DFT results

We ran GGA-PBEsol on InHfZr3AlN2 (space group P3m1) and found that its DOS(E_F) is 0.369 states/eV per atom.

When sphalerite (ZnS) is calculated with HSE, the calculated smallest direct gap is 3.467 eV. In the lab, it shows a band gap of 3.66 eV (β).

When Mg2ZnHgSTe3 (space group Pmm2) is calculated with HSE06@PBE, the calculated band-gap energy is 1.33 eV.

When Cd3Br4Cl2 (space group P-1) (under biaxial strain of -3.6% in the (100) plane, other dimensions fixed) is calculated with r2SCAN+D3(BJ), the CBM effective mass is 0.30 m0.

When Pb2ZrTiO6 (space group Pmm2) is calculated with GGA-PBE (remark: doubtful), the CBM effective mass is 1.03 m0.

When Ga2PAs (space group P-4m2) (+1.5% shear, axes [110] and [001]) is calculated with DFT-LDA, the calculated smallest direct gap is 1.003 eV. Experiment gives GaP0.5As0.5 (alloy, F-43m) a smallest direct gap of 2.04 eV (polycrystal, 1e+17 carriers per cm³, 300 K, electroreflectance).

We ran GGA-PBE on Pb2ScBiO6 (space group P4/mmm) (at 3 GPa) and found that its a is 4.169 angstrom, its cell parameter along the c axis is 8.287 angstrom, its ρ is 8.810 g cm⁻³, its mean NN distance is 2.210 angstrom, its shortest Bi–X distance (X in the first shell) is 2.062 angstrom and its maximum first-shell bond length around bismuth is 2.085 angstrom.

We ran rVV10 on Ge2SSe (space group Pmn21) (remark: doubtful) and found that its CBM effective mass is 0.32 m0.